Compound	Space group	Functional	Remark	Result
Al6P2As3Sb	Pmm2, No. 25	mTASK	-	calculated smallest direct gap 1.686 eV
AlNiP	P-6m2, No. 187	r2SCAN meta-GGA	-	DOS within ~0.2 eV of E_F 0.347 states/eV per atom; Fermi velocity averaged over the Fermi surface 8.169 10⁵ m/s
Pd5AgSe	P4/mmm, No. 123	HISS	without LO-TO splitting	top zone-centre optical mode 221 cm-1
ordered Ta0.75Nb0.25Rh	I4/mmm, No. 139	PET-OMat-S (machine-learned potential)	-	arithmetic mean of the Voigt and Reuss shear moduli 68.97 GPa; Hill-averaged Young's modulus 187.6 GPa; elastic tensor component C11 338.5 GPa; elastic tensor component C12 137.7 GPa; elastic tensor component C13 181.3 GPa; elastic tensor component C33 332.6 GPa
RbFeS2	C2/c	r2SCAN meta-GGA	-	mean atomic volume 27.1 Å³/atom
Zn4S2SeTe	I-42m	r2SCAN+rVV10	-	formation enthalpy -0.81 eV atom⁻¹
Y2ZrIr3	P-3m1	r2SCAN meta-GGA	-	crystal density 12.15 g/cm3; mean distance to the closest neighbouring atom 2.848 angstrom; a-axis lattice constant 4.753 angstrom; c lattice constant 5.908 angstrom; average first-shell bond length around the Ir site 3.065 angstrom
ordered NaInSe1.5Te0.5	C2, No. 5	SevenNet-l3i5 (machine-learned potential)	-	formation enthalpy -0.77 eV atom⁻¹